Simulation summary

When Hf6GaBi2 (P-62m) is calculated with HSE12s, the cell volume per atom is 22.1 A^3/atom.
When SbTeCl (P3m1, #156) is calculated with LDA+SOC, the m$_e$* is 0.15 m_0.
When Sn$_3$Ge$_4$Se$_2$Te$_5$ (Cm, #8) is calculated with HSE06, the theoretical maximum gap around the Fermi energy is 0.384 eV and the theoretical HOMO-LUMO energy gap ΔE$_{HL}$ is 0.384 eV.
We ran r2SCAN on the (100) surface of CsAlTe2 (I4/mcm) (4.5 Å film) and found that its VBM depth below vacuum is 5.16 eV.
When a neutral vacant Mn site (VMn) (next to 6 Mn) in Ta$_2$CrMn$_8$Al (P3m1, #156) (36-atom host supercell) is calculated with PBEsol, the density of states within about 0.4 eV of the Fermi energy is 1.196 states/eV per atom, the total spin moment m$_s$ of the cell is 0.000 μ_B and the largest on-site spin moment is 0.000 μ_B.
When SrMg$_2$Zn$_2$In$_2$(11$\bar{2}$0) (R$\bar{3}$m, #166) (4.6 Å thick) is calculated with GAM, the E$_{vac}$ − E$_F$ is 3.57 eV.
When Y$_3$Cu$_2$Zn$_4$(001) (C2/m, #12) (7.6 Å thick) is calculated with WC, the density of states within about 0.2 eV of the Fermi energy is 1.006 states/eV per atom.
When Pt$_2$In$_3$(0001) (P$\bar{3}$m1, #164) (16.6 Å thick) is calculated with r2SCAN, the density of states within about 0.2 eV of the Fermi energy is 0.223 states/eV per atom.
We ran r²SCAN0 on SrAgAuSnS$_4$ (C2, #5) and found that its theoretical band-gap energy is 2.35 eV.
When neutral interstitial Ga (Ga$_{i}$) in In$_3$Ga$_2$Al$_2$As$_7$ (P1, #1) (28-atom host supercell) is calculated with HSE06, the theoretical maximum gap around the Fermi energy is 0.700 eV and the theoretical HOMO-LUMO energy gap ΔE$_{HL}$ is 0.000 eV.
When Li$_4$Ba$_2$AsP$_3$ (Amm2, #38) is calculated with PET-OMAD-S (machine-learned potential), the cell volume per atom is 19.9 A^3/atom.
We ran r²SCAN+SOC on a neutral Au-on-Ti antisite defect (AuTi) in TiNbAu (P4/nmm, #129) (24-atom host supercell) and found that its density of states within about 0.4 eV of the Fermi energy is 0.835 states/eV per atom.